Calculated properties

splitting of Co(CH2CCH2)(CO)3* into co-products Co(CH2CCH2)(CO)2* and CO* on the (0001) face of cobalt by rev-vdW-DF2 (remark: this method missed its lab check) => activation barrier relative to the adsorbed reactant 0.15 eV
Sn at the coincidence interface of Cu(111) with Ta-terminated trigonal Ta2N(0001), one solute atom per 0.72 nm², matched at 13:9 surface cells, rotated by 13.9°, Ta2N strained by -1.2% and -1.2% by DFT-PBEsol (remark: the same calculation in r2SCAN missed its lab check; an idealized interface, with no sites tried inside the Ta2N; the conductor would break within itself first) => change in Griffith work of interfacial separation per solute atom (Rice-Wang, negative if embrittling), solute on the copper fracture surface -1.16 eV
protonolysis channel of the gas-phase TiI4 + HN(CH3)2 reaction leading to Ti(N(CH3)2)I3 + HI by CCSD(T)//ωB97X-D3(BJ) (remark: the same calculation in ωB97M-V missed its lab check on transition metals' reaction enthalpies) => enthalpy change of the reaction at 298 K 18.2 kJ/mol
the reaction Ni(CO)2* → Ni(CO)* + CO* on Ni/Si-terminated NiSi(010) (axes b < a < c) by rev-vdW-DF2 (remark: this method puts whole depositions too far uphill) => reaction energy with each species adsorbed separately -0.26 eV